DFT results

| formula | system | theory | remark | result |
|---|---|---|---|---|
| Br-covered Au(100) at a coverage of 5.9 Br atoms/nm², starting from the clean surface | reaction HBr(g) → Br(surface) + 1/2 H2(g), 1.34 nm² surface cell | r²SCAN+rVV10 | this method missed its lab check | average reaction energy from zero to this coverage -0.95 eV |
| initially bare Ni(100), after adsorbing 12.5 N per nm² | reaction N(g) → N(surface), 0.96 nm² cell | RPBE//r²SCAN+rVV10 | r2SCAN+rVV10 missed its lab check; a lower structure may exist; a rebuilt layer, which a real surface needn't reach; its electronic state is in doubt; the slab may be too thin | average reaction energy from zero to this coverage -4.94 eV |
| F adsorbed on clean InP(110), coverage 12.2 nm⁻² | reaction HF(g) → F(surface) + 1/2 H2(g), 1.47 nm² surface cell | r²SCAN+rVV10 | this method missed its lab check on metals; a rebuilt layer, which a real surface needn't reach | average reaction energy from zero to this coverage -0.73 eV |
| Si0.5Ge0.5(100)-(2×1), with one Cl on each dimer atom, after replacing 1.6 Cl per nm² by F | reaction Cl(surface) + HF(g) → F(surface) + HCl(g), 1.23 nm² surface cell | rev-vdW-DF2//r²SCAN+rVV10 | r2SCAN+rVV10 missed its lab check on metals; one random arrangement of the alloy | average reaction energy from zero to this coverage -0.13 eV; mean ΔE_rxn from 0.8 nm⁻² up to this coverage -0.12 eV |
| N-covered Cu(110) at a coverage of 11.2 N atoms/nm², starting from the clean surface | reaction 1/2 N2(g) → N(surface), 0.72 nm² surface cell | r²SCAN+rVV10 | this method missed its lab check; a rebuilt layer, which a real surface needn't reach | average reaction energy from zero to this coverage 0.51 eV; mean ΔE_rxn from 8.4 nm⁻² up to this coverage 0.87 eV |
| hydroxylated monoclinic HfO2(-111) with terminal and bridging OH coverages of 2.3 and 2.3 per nm², in which 4.6 OH per nm² have been replaced by F | reaction OH(surface) + HF(g) → F(surface) + H2O(g), 1.31 nm² surface cell | r²SCAN+rVV10 | not checked against measurements | average reaction energy from zero to this coverage -0.44 eV; mean ΔE_rxn from 3.1 nm⁻² up to this coverage -0.36 eV |
| HF-adsorbed fluorinated rutile TiO2(110) (rearranged, terminal + bridging F, 3.5 HF/nm²) | reaction HF(g) → HF(surface, split or whole), 1.15 nm² surface cell | rev-vdW-DF2//r²SCAN+rVV10 | not checked against measurements; a rebuilt layer, which a real surface needn't reach; sensitive to the slab's thickness | average reaction energy from zero to this coverage -0.83 eV; mean ΔE_rxn from 1.7 nm⁻² up to this coverage -0.82 eV |
| F-covered Al(111) at a coverage of 4.8 F atoms/nm², starting from the clean surface | reaction HF(g) → F(surface) + 1/2 H2(g), 0.83 nm² surface cell | r²SCAN+rVV10 | this method missed its lab check; a rebuilt layer, which a real surface needn't reach | average reaction energy from zero to this coverage -1.73 eV |
| F-modified α-quartz SiO2(0001) with F in place of 9.7 OH per nm², on a surface of 9.7 geminal silanols per nm² | reaction OH(surface) + 1/2 F2(g) → F(surface) + 1/2 O2(g) + 1/2 H2(g), 1.44 nm² surface cell | RPBE//r²SCAN+rVV10 | not checked against measurements | average reaction energy from zero to this coverage -0.64 eV |
| 4H-SiC(0001), with one H on each top Si atom, after adsorbing 12.2 O per nm² | reaction H2O(g) → O(surface) + H2(g), 0.98 nm² cell | r²SCAN+rVV10 | this method missed its lab check on metals; a rebuilt layer, which a real surface needn't reach; on the hexagonally stacked one of this polytype's two terraces | average reaction energy from zero to this coverage -2.02 eV |
| N-covered Mo(110) at a coverage of 1.2 N atoms/nm², starting from the clean surface | reaction NH3(g) → N(surface) + 3/2 H2(g), 0.84 nm² surface cell | r²SCAN+rVV10 | this method missed its lab check | average reaction energy from zero to this coverage -0.88 eV |
| initially bare Si(100), with buckled dimers (p(2×2)), after adsorbing 10.2 F per nm² | reaction F(g) → F(surface), 1.18 nm² cell | r²SCAN+rVV10 | this method missed its lab check on metals; a rebuilt layer, which a real surface needn't reach | average reaction energy from zero to this coverage -5.54 eV |
| O adsorbed on clean TiN(100), coverage 11.2 nm⁻² | reaction 1/2 O2(g) → O(surface), 0.71 nm² surface cell | r²SCAN+rVV10 | not checked against measurements; a rebuilt layer, which a real surface needn't reach; the slab may be too thin | average reaction energy from zero to this coverage -3.34 eV; mean ΔE_rxn from 8.4 nm⁻² up to this coverage -3.01 eV |
| hydroxylated α-Al2O3(0001) with 15.3 bridge-bonded OH per nm², in which 5.1 OH per nm² have been substituted by Br | reaction OH(surface) + 1/2 Br2(g) → Br(surface) + 1/2 O2(g) + 1/2 H2(g), 1.37 nm² surface cell | RPBE//r²SCAN+rVV10 | not checked against measurements; a rebuilt layer, which a real surface needn't reach | average reaction energy from zero to this coverage 2.03 eV |
| Br-covered Pt(111) at a coverage of 11.2 Br atoms/nm², starting from the clean surface | reaction Br(g) → Br(surface), 0.80 nm² surface cell | r²SCAN+rVV10 | this method missed its lab check; a rebuilt layer, which a real surface needn't reach; r2SCAN+rVV10's magnetism here may be an artefact | average reaction energy from zero to this coverage -2.38 eV |
| Si3N4(10-10) (β phase, clean starting surface, 6.0 replacements nm⁻², each 2 N by 3 O) | reaction 2 N(surface) + 3 H2O(g) → 3 O(surface) + 2 NH3(g), 1.32 nm² surface cell | r²SCAN+rVV10 | not checked against measurements; the slab may be too thin | average reaction energy from zero to this coverage -5.52 eV; mean ΔE_rxn from 4.5 nm⁻² up to this coverage -2.15 eV |